formula & symmetry & system & method & remark & surface energy [J/m2] \\
\hline
InTaO4 & Cmmm & (100) surface, 10.1 Å film & HISS & doubtful: it includes the strain energy of another functional's geometry & 2.65 \\
tetragonal CoPtNi$_{2}$(100) surface & I4/mmm, no. 139 & 7.2 Å film & DFT-PBEsol & - & 2.57 \\
Pt2AuZn6 & C2/m & (100) surface, 8.1 Å film & BEEF-vdW & doubtful: it includes the strain energy of another functional's geometry & 1.21 \\
cubic CaMgYZn(110) surface & F$\bar{4}$3m, no. 216 & 10.4 Å film & r2SCAN+SOC & - & 0.84 \\
cubic Ba$_{2}$As(110) surface & Fm$\bar{3}$m, no. 225 & 8.2 Å film & DFT-PBEsol & - & 0.50 \\
Fe3Ni8 & C2/m & (001) surface, 8.6 Å film & DFT (r2SCAN) & - & 2.72 \\
orthorhombic K$_{2}$TiF$_{5}$(100) surface & Immm, no. 71 & 4.0 Å film & SevenNet-0 (machine-learned potential) & - & 0.30 \\
orthorhombic TiWB$_{2}$(010) surface & Pmc2$_{1}$, no. 26 & 9.0 Å film & DFT-PBEsol & - & 4.35 \\
tetragonal AuCu$_{2}$(110) surface & I4/mmm, no. 139 & 8.6 Å film & DFT-PBEsol & - & 1.33 \\
hexagonal Ta$_{2}$RuAl$_{3}$(10$\bar{1}$0) surface & P6$_{3}$/mmc, no. 194 & 4.4 Å film & optB88-vdW & doubtful: it includes the strain energy of another functional's geometry & 2.10 \\
tetragonal SrCa$_{5}$Mg$_{4}$(110) surface & P4/mmm, no. 123 & 5.6 Å film & hybrid DFT (HSE06) & doubtful: it includes the strain energy of another functional's geometry & 0.50 \\
orthorhombic Pd$_{2}$PtGe$_{2}$(010) surface & Cmc2$_{1}$, no. 36 & 6.8 Å film & DFT (r2SCAN) & - & 0.93 \\
K2SrZn2S4 & C2/m & (010) surface, 4.0 Å film & DFT (r2SCAN) & - & 0.39 \\
trigonal Ag$_{5}$Cu$_{4}$(10$\bar{1}$1) surface & P$\bar{3}$m1, no. 164 & 9.5 Å film & GAM & doubtful: it includes the strain energy of another functional's geometry & 0.78 \\
tetragonal HfZrGa$_{2}$(110) surface & I4$_{1}$md, no. 109 & 5.4 Å film & hybrid DFT (HSE06) & doubtful: it includes the strain energy of another functional's geometry & 1.70 \\
trigonal PtSeTe(11$\bar{2}$0) surface & P3m1, no. 156 & 7.9 Å film & PET-MAD-S 1.6 (machine-learned potential) & - & 0.97 \\